| crystal | theory | activation barrier from the adsorbed reactant [eV] |
|---|---|---|
| the reaction CH2C* → CH2* + C* on Rh(111) | RPBE//rev-vdW-DF2 | 1.66 |